DFT results

With r2SCAN+rVV10//rev-vdW-DF2, we obtain for the reaction Ti(N(CH3)2)4(g) + 2/3 Si3H8(g) → TiSi2(s) + 2 HN(CH3)2(g) + 2 CH3NCH2(g) + 8/3 H2(g) (remark: this method missed its lab check, putting depositions too far uphill) an electronic energy of reaction of 2.37 eV, a reaction free energy at 200 °C with each gas at 1 bar of -0.87 eV, a reaction free energy at 300 °C with each gas at 1 bar of -1.49 eV and a reaction free energy at 400 °C with each gas at 1 bar of -2.10 eV. With r2SCAN+rVV10//rev-vdW-DF2, we obtain for the reaction NiCp(NO)(g) + 5 HCOOH(g) → Ni(s) + 10 CO(g) + 15/2 H2(g) + NO(g) (remark: this method missed its lab check, putting depositions too far uphill) an electronic energy of reaction of 13.51 eV, a reaction free energy at 200 °C with each gas at 1 bar of 3.13 eV, a reaction free energy at 300 °C with each gas at 1 bar of 1.39 eV and a reaction free energy at 400 °C with each gas at 1 bar of -0.36 eV.